DFT results

a Σ5(310) grain boundary in Mo by r²SCAN => grain boundary energy 1.835 J/m^2, excess volume ΔV/A 0.254 Å, specific grain boundary resistance 0.64 fΩ m²